SrLa2O4 [Fd-3m], O vacancy | r2SCAN with HSE06 band edges (remark: further charges may be stable) | zero phonon line (hole capture at charge +1) 2.81 eV | relaxation energy (hole capture at charge +1) 0.77 eV | mean phonon energy (hole capture at charge +1) 43 meV | lower bound on the Huang Rhys factor (hole capture at charge +1) 17.7 | classical barrier to nonradiative capture (hole capture at charge +1) 1.35 eV | emission peak if radiative (hole capture at charge +1) 2.04 eV
InBr2Cl [C2, monoclinic] | r2SCAN+rVV10 | exfoliation energy 11.2 meV/Å² | exfoliation energy 53 meV/atom | layer ionisation energy 7.79 eV | layer electron affinity 3.98 eV
Gd2Mo2O7(100) slab [I4_1/a, tetragonal], top layer half a plane of O, then half a plane of GdMo, half a plane of O and GdMoO3 | r2SCAN+U | outer atoms move out from slab middle (O) -0.16 Å
K4Mo2O6S2·3H2O(10-1) slab [C2/c, monoclinic], top layer K, then S, from the bulk band edges | r2SCAN meta-GGA | electron affinity 2.2 eV
Ge2SiAs3(20-1) slab [C2/m, monoclinic], top layer As, then As and As, from the bulk band edges | r2SCAN+rVV10 | ionization potential 4.9 eV
TaO2At [Cmcm, orthorhombic] | r2SCAN+rVV10 | layer electron affinity 4.45 eV | layer thickness between outermost nuclei 7.48 Å | layer strain when freed 0.0 % | layer spacing in the crystal 10.75 Å | shortest contact between layers 4.24 Å
AgAsS(101) slab [Pnma, orthorhombic], top layer S, then Ag, from the bulk band edges | HSE06 hybrid DFT | ionization potential 5.0 eV
CaMgSi (calcium magnesium silicide) [Pnma, orthorhombic], (100) surface, top layer Ca, then Mg | r2SCAN meta-GGA | tensile surface stress averaged over directions 0.7 N/m
AgCuCdSiTe4 [I-4], Ag on Cd's site, in the growth that favours it most | r2SCAN+rVV10 with HSE06 band edges | formation energy with Fermi level in mid gap -0.12 eV